First-principles data

## Ce2InGe2 [P4/mbm, tetragonal]
DFT-r2SCAN results
electronic density of states near the Fermi level (within about 0.4 eV): 0.935 states/eV per atom
spin polarization ratio near the Fermi energy: 47.78 %
largest local spin magnetic moment μ_spin: 0.880 Bohr magnetons